Computed values

crystal	system	functional	remark	surface work function prior to functionalisation [eV]
clean TiN(100) surface	ordered monolayer of the thiol C11H24OS (R-SH → RS* + ½ H2, R = 11-hydroxyundecyl), 4.48 molecules per nm², 2 per cell	optB88-vdW on rev-vdW-DF2 geometries	not checked against measurements; noisy by about 0.05 eV	3.18
bare W(110)	ordered monolayer of the phosphonic acid C12H27O3P (R-PO(OH)2 → RPO3H* + ½ H2, R = dodecyl), 3.54 molecules per nm², 1 per cell	optB88-vdW on rev-vdW-DF2 geometries	not checked against measurements; noisy by about 0.05 eV	5.06
clean copper (111) surface	ordered monolayer of the alkyne C6H10 (R-C≡CH → RCC* + ½ H2, R = butyl), 5.21 molecules per nm², 2 per cell	optB88-vdW on rev-vdW-DF2 geometries	not checked against measurements; noisy by about 0.05 eV	5.08
clean cobalt (0001) surface	ordered monolayer of the alkyne C6H10 (R-C≡CH → RCC* + ½ H2, R = butyl), 5.44 molecules per nm², 2 per cell	optB88-vdW on rev-vdW-DF2 geometries	not checked against measurements; noisy by about 0.05 eV	5.22